Computed values

When LiMgPt4 in P-6 is calculated with PW91 (remark: doubtful: it includes the strain energy of another functional's geometry), the energy of formation is -0.53 eV/atom.
We ran PBE on Co2PdNiGe4 in No. 6 (remark: doubtful: it includes the strain energy of another functional's geometry) and found that its energy of formation is -0.27 eV/atom.
When ScAl3O6 in No. 6 is calculated with SevenNet-l3i5 (machine-learned potential), the energy of formation is -2.98 eV/atom.
We ran r2SCAN+D3(BJ) on Tl2Te5 in No. 87 (remark: doubtful: it includes the strain energy of another functional's geometry) and found that its energy of formation is -0.08 eV/atom.
We ran PET-MAD-S 1.6 (machine-learned potential) on HfZrNb2Si4 in Pmmm and found that its energy of formation is -0.38 eV/atom.
When HfS2 in P63mc is calculated with PET-OMat-S (machine-learned potential) (remark: doubtful: it includes the strain energy of another functional's geometry), the energy of formation is -1.57 eV/atom.
We ran PBEsol on Ti2W5 in No. 69 and found that its energy of formation is -0.03 eV/atom.
When ZrW3S8 in Pmm2 is calculated with PET-OMAD-S (machine-learned potential) (remark: doubtful: it includes the strain energy of another functional's geometry), the energy of formation is -0.97 eV/atom.
When HfZrPdP in No. 11 is calculated with MACE-MPA-0 (machine-learned potential), the energy of formation is -0.96 eV/atom.
When Ca2Bi2Se5 in No. 164 is calculated with r2SCAN+rVV10 (remark: doubtful: it includes the strain energy of another functional's geometry), the energy of formation is -1.26 eV/atom.
When Pd8PI in No. 81 is calculated with r2SCAN (remark: doubtful: it includes the strain energy of another functional's geometry), the energy of formation is -0.16 eV/atom.
When Ti2PdPtSi4 in No. 6 is calculated with PBE (remark: doubtful: it includes the strain energy of another functional's geometry), the energy of formation is -0.50 eV/atom.
We ran MACE-MPA-0+D3(BJ) (machine-learned potential) on t-HfO2 and found that its energy of formation is -3.77 eV/atom. In experiments on HfO2 (phase not stated), the formation enthalpy is -1140 kJ/mol.
We ran PBE on Hg2TiMnO6 in No. 123 and found that its energy of formation is -1.29 eV/atom.
When FeCo3PtNi3 in No. 99 is calculated with BLYP (remark: doubtful: it includes the strain energy of another functional's geometry), the energy of formation is -0.04 eV/atom.
When ZrS2 in Fm-3m is calculated with PBE+D3(BJ), the energy of formation is -1.43 eV/atom. Experiment gives ZrS2 (P-3m1) a formation enthalpy of -135.3 kcal/mol (298 K).
When hexagonal Lu2O3 is calculated with PW91 (remark: doubtful: it includes the strain energy of another functional's geometry), the energy of formation is -3.48 eV/atom. In experiments on Lu2O3 (Ia-3), the formation enthalpy is -1880 kJ/mol.
We ran r2SCAN on WFeB8 in C2/m (remark: doubtful: it includes the strain energy of another functional's geometry) and found that its energy of formation is -0.07 eV/atom.
We ran SCAN on Sn5C3Ge2 in No. 156 and found that its energy of formation is 0.69 eV/atom.
We ran r2SCAN on GeSb2Se2Te2 in No. 119 and found that its energy of formation is -0.04 eV/atom.
When ThCr2Si2-type BaCo2As2 in No. 139 (ferromagnetic order) is calculated with PBE, the energy of formation is -0.63 eV/atom.
We ran PBEsol on Ru2AsS in No. 25 (remark: doubtful: it includes the strain energy of another functional's geometry) and found that its energy of formation is -0.03 eV/atom.
When a two-dimensional (2D) nanosheet of ZrSnSe4 is calculated with PET-MAD-S 1.6 (machine-learned potential), the energy of formation is -0.94 eV/atom.
When CuSnO2 in No. 99 is calculated with LDA (remark: doubtful: it relaxed to a cell whose proportions differ from the given one's by over 8%), the energy of formation is -1.03 eV/atom.
We ran PBE on TiGe3 in No. 223 and found that its energy of formation is 0.02 eV/atom.
We ran vdW-DF-cx on RuMnPtNi in No. 47 and found that its energy of formation is -0.06 eV/atom.
When ScVInC in No. 187 is calculated with PBEsol, the energy of formation is -0.50 eV/atom.
When ordered Sc0.8Ga0.2N in No. 12 is calculated with LDA, the energy of formation is -1.89 eV/atom.
We ran revTPSS on L12 Ni3Ge (remark: doubtful: it includes the strain energy of another functional's geometry) and found that its energy of formation is -0.37 eV/atom. Measurements on Ni3Ge (Pm-3m) find a formation enthalpy of -117 kJ/mol, or -0.303 eV/atom.
We ran SevenNet-l3i5 (machine-learned potential) on SnPbHf2O6 in No. 38 and found that its energy of formation is -2.55 eV/atom.
When ordered In0.4Ga0.6Sb in No. 5 is calculated with PBEsol (remark: doubtful: it includes the strain energy of another functional's geometry), the energy of formation is -0.09 eV/atom.
When Cs3Ni2O4 in No. 22 is calculated with PBE+U, the energy of formation is -1.07 eV/atom.